DFT results

Compound	System	Theory	Remark	Result
Sb-substituted InGaZnO4 (R3m, 11.1% of the In sublattice, 1.4×10²¹ cm⁻³)	Ga and Zn on separate crystal planes, periodically arranged neutral dopants, cell fixed to the undoped r2SCAN one, spin-orbit interaction omitted	TASK on r2SCAN geometries	not checked against measurements	calculated mean in-gap impurity-band position ⟨EIB⟩ − E_VBM 1.75 eV; calculated lower edge of the in-gap impurity band relative to the VBM 1.45 eV; calculated upper edge of the in-gap impurity band relative to the VBM 1.82 eV; filling factor of the impurity band within the energy gap 100 %; Sb contribution to the impurity band in the band gap 32 %; total projected weight of the in-gap impurity states on Sb's neighbors 55 %
Ge-doped 3C-SiC (F-43m, 7.6×10²⁰ cm⁻³, 1.56% of C sites substituted)	periodic dopants in charge state q = 0, undoped lattice parameters from r2SCAN, w/o SOC	HSE06 on r2SCAN geometries	not checked against measurements; the valence band edge is ill-defined	calculated mean in-gap impurity-band position ⟨EIB⟩ − E_VBM 0.41 eV; calculated lower edge of the in-gap impurity band relative to the VBM 0.33 eV; calculated upper edge of the in-gap impurity band relative to the VBM 0.51 eV; filling factor of the impurity band within the energy gap 100 %; Ge contribution to the impurity band in the band gap 24 %; total projected weight of the in-gap impurity states on Ge's neighbors 17 %
SiC (polytype 3C, space group F-43m, dopant Bi, C-site dopant occupancy 3.7%, concentration 1.8×10²¹ cm⁻³)	periodic dopants in charge state q = 0, undoped lattice parameters from r2SCAN, w/o SOC	LAK on r2SCAN geometries	not checked against measurements; the valence band edge is ill-defined	calculated mean in-gap impurity-band position ⟨EIB⟩ − E_VBM 0.68 eV; calculated lower edge of the in-gap impurity band relative to the VBM 0.27 eV; calculated upper edge of the in-gap impurity band relative to the VBM 1.07 eV; filling factor of the impurity band within the energy gap 100 %; Bi contribution to the impurity band in the band gap 31 %; total projected weight of the in-gap impurity states on Bi's neighbors 16 %
Sb-substituted R3m InGaZnO4 (Zn-site fraction 6.25%, dopant density 7.7×10²⁰ cm⁻³)	crystalline, Ga and Zn in distinct layers, ordered neutral dopants, lattice constants fixed at pristine r2SCAN values, dopant site symmetry m, SOC neglected	LAK on r2SCAN geometries	not checked against measurements	calculated mean in-gap impurity-band position ⟨EIB⟩ − E_VBM 1.36 eV; calculated lower edge of the in-gap impurity band relative to the VBM 1.16 eV; calculated upper edge of the in-gap impurity band relative to the VBM 1.40 eV; filling factor of the impurity band within the energy gap 100 %; Sb contribution to the impurity band in the band gap 30 %; total projected weight of the in-gap impurity states on Sb's neighbors 47 %
oxygen-doped InP (F-43m) with a dopant concentration of 6.1×10²⁰ atoms/cm³ (3.12% of the phosphorus replaced)	periodically repeated neutral impurity, at the pure host's r2SCAN+rVV10 lattice constants, SOC not included	LAK on r2SCAN geometries	not checked against measurements; its carriers are neither clearly free nor bound	calculated mean in-gap impurity-band position ⟨EIB⟩ − E_VBM 1.32 eV; calculated lower edge of the in-gap impurity band relative to the VBM 0.79 eV; calculated upper edge of the in-gap impurity band relative to the VBM 1.42 eV; filling factor of the impurity band within the energy gap 52 %; O contribution to the impurity band in the band gap 6 %; total projected weight of the in-gap impurity states on O's neighbors 40 %
GaAs (F-43m) with O on 6.25% of the As sites (1.4×10²¹ cm⁻³)	periodic array of neutral dopants, at the undoped r2SCAN lattice, no spin-orbit coupling	LAK on r2SCAN geometries	not checked against measurements; its carriers are neither clearly free nor bound	calculated mean in-gap impurity-band position ⟨EIB⟩ − E_VBM 1.16 eV; calculated lower edge of the in-gap impurity band relative to the VBM 0.27 eV; calculated upper edge of the in-gap impurity band relative to the VBM 1.37 eV; filling factor of the impurity band within the energy gap 50 %; O contribution to the impurity band in the band gap 8 %; total projected weight of the in-gap impurity states on O's neighbors 37 %
ZnO (P63mc) with Ta on 2.78% of the Zn sites (1.2×10²¹ cm⁻³)	periodic array of neutral dopants, at the undoped r2SCAN lattice, site symmetry 3m, no spin-orbit coupling	HSE06 on r2SCAN geometries	not checked against measurements; its carriers are neither clearly free nor bound	calculated mean in-gap impurity-band position ⟨EIB⟩ − E_VBM 1.94 eV; calculated lower edge of the in-gap impurity band relative to the VBM 1.50 eV; calculated upper edge of the in-gap impurity band relative to the VBM 2.02 eV; filling factor of the impurity band within the energy gap 100 %; Ta contribution to the impurity band in the band gap 3 %; total projected weight of the in-gap impurity states on Ta's neighbors 2 %
4H-SiC (P63mc) doped with 7.6×10²⁰ cm⁻³ Sn (1.56% of the C sublattice)	neutral dopant in a periodic supercell, hexagonal site with 4 Si neighbors, undoped r2SCAN lattice parameters, 3m site symmetry, without SOC	r²SCAN	not checked against measurements; another form is close in energy, and other methods may prefer it	calculated mean in-gap impurity-band position ⟨EIB⟩ − E_VBM 0.79 eV; calculated lower edge of the in-gap impurity band relative to the VBM 0.56 eV; calculated upper edge of the in-gap impurity band relative to the VBM 1.10 eV; filling factor of the impurity band within the energy gap 100 %; Sn contribution to the impurity band in the band gap 33 %; total projected weight of the in-gap impurity states on Sn's neighbors 20 %
ZnO (P63mc) with Sn on 2.08% of the Zn sites (8.8×10²⁰ cm⁻³)	periodic array of neutral dopants, at the undoped r2SCAN lattice, no spin-orbit coupling	HSE06 on r2SCAN geometries	not checked against measurements	calculated mean in-gap impurity-band position ⟨EIB⟩ − E_VBM 2.38 eV; calculated lower edge of the in-gap impurity band relative to the VBM 1.90 eV; calculated upper edge of the in-gap impurity band relative to the VBM 2.47 eV; filling factor of the impurity band within the energy gap 100 %; Sn contribution to the impurity band in the band gap 25 %; total projected weight of the in-gap impurity states on Sn's neighbors 41 %
P63mc ZnO containing 1.2×10²¹ cm⁻³ of Sn_Zn substitutional defects (2.78% of Zn sites)	periodic dopants in charge state q = 0, undoped lattice parameters from r2SCAN, w/o SOC	LAK on r2SCAN geometries	not checked against measurements	calculated mean in-gap impurity-band position ⟨EIB⟩ − E_VBM 1.67 eV; calculated lower edge of the in-gap impurity band relative to the VBM 1.01 eV; calculated upper edge of the in-gap impurity band relative to the VBM 1.82 eV; filling factor of the impurity band within the energy gap 100 %; Sn contribution to the impurity band in the band gap 23 %; total projected weight of the in-gap impurity states on Sn's neighbors 41 %
2H-phase MoSe2 (P63/mmc) with 6.25% substitution of N for Se (dopant density 2.0×10²¹ cm⁻³)	non-SOC calculation, bulk layered phase, ordered array of charge-neutral dopants, undoped lattice constants from r2SCAN+rVV10	r2SCAN on r2SCAN+rVV10 geometries	not checked against measurements; its carriers are neither clearly free nor bound; the valence band edge is ill-defined	calculated mean in-gap impurity-band position ⟨EIB⟩ − E_VBM 0.05 eV; calculated lower edge of the in-gap impurity band relative to the VBM -0.37 eV; calculated upper edge of the in-gap impurity band relative to the VBM 1.05 eV; filling factor of the impurity band within the energy gap 50 %; N contribution to the impurity band in the band gap 9 %; total projected weight of the in-gap impurity states on N's neighbors 62 %
monoclinic β-Ga2O3 (C2/m) with 8.33% of the Ga atoms replaced by La (3.2×10²¹ cm⁻³)	neutral dopant in a periodic supercell, site coordinated by 6 O, undoped r2SCAN lattice parameters, without SOC	HSE06 on r2SCAN geometries	not checked against measurements	calculated mean in-gap impurity-band position ⟨EIB⟩ − E_VBM 0.12 eV; calculated lower edge of the in-gap impurity band relative to the VBM 0.07 eV; calculated upper edge of the in-gap impurity band relative to the VBM 0.17 eV; filling factor of the impurity band within the energy gap 100 %; La contribution to the impurity band in the band gap 7 %; total projected weight of the in-gap impurity states on La's neighbors 53 %
β-Ga2O3 (C2/m) with Sb on 8.33% of the Ga sites (3.2×10²¹ cm⁻³)	periodic array of neutral dopants, site beside 6 O, at the undoped r2SCAN lattice, site symmetry m, no spin-orbit coupling	HSE06 on r2SCAN geometries	not checked against measurements	calculated mean in-gap impurity-band position ⟨EIB⟩ − E_VBM 2.62 eV; calculated lower edge of the in-gap impurity band relative to the VBM 2.04 eV; calculated upper edge of the in-gap impurity band relative to the VBM 2.79 eV; filling factor of the impurity band within the energy gap 100 %; Sb contribution to the impurity band in the band gap 36 %; total projected weight of the in-gap impurity states on Sb's neighbors 53 %
ZnO:Ta (P6₃mc) with [Ta] = 8.8×10²⁰ cm⁻³ (2.08% of Zn sites)	periodic dopant array, charge state q = 0, cell fixed to the undoped r2SCAN lattice, local symmetry 3m, no SOC	HSE06 on r2SCAN geometries	not checked against measurements; its carriers are neither clearly free nor bound	calculated mean in-gap impurity-band position ⟨EIB⟩ − E_VBM 1.85 eV; calculated lower edge of the in-gap impurity band relative to the VBM 1.56 eV; calculated upper edge of the in-gap impurity band relative to the VBM 1.90 eV; filling factor of the impurity band within the energy gap 100 %; Ta contribution to the impurity band in the band gap 3 %; total projected weight of the in-gap impurity states on Ta's neighbors 2 %
Ge (Fd-3m) with N on 1.56% of the Ge sites (6.8×10²⁰ cm⁻³)	periodic array of neutral dopants, at the undoped r2SCAN lattice, no spin-orbit coupling, conduction band edge taken at L	HSE06 on r2SCAN geometries	not checked against measurements	calculated mean in-gap impurity-band position ⟨EIB⟩ − E_VBM 0.33 eV; calculated lower edge of the in-gap impurity band relative to the VBM 0.00 eV; calculated upper edge of the in-gap impurity band relative to the VBM 0.58 eV; filling factor of the impurity band within the energy gap 50 %; N contribution to the impurity band in the band gap 9 %; total projected weight of the in-gap impurity states on N's neighbors 26 %
heavily Sn-doped 4H-SiC (P6_3mc) with 2.08% substitution on the C sublattice (1.0×10²¹ cm⁻³)	neutral dopant in a periodic supercell, hexagonal site with 4 Si neighbors, undoped r2SCAN lattice parameters, 3m site symmetry, without SOC	TASK on r2SCAN geometries	not checked against measurements; another form is close in energy, and other methods may prefer it; the valence band edge is ill-defined	calculated mean in-gap impurity-band position ⟨EIB⟩ − E_VBM 0.70 eV; calculated lower edge of the in-gap impurity band relative to the VBM 0.52 eV; calculated upper edge of the in-gap impurity band relative to the VBM 0.86 eV; filling factor of the impurity band within the energy gap 100 %; Sn contribution to the impurity band in the band gap 33 %; total projected weight of the in-gap impurity states on Sn's neighbors 19 %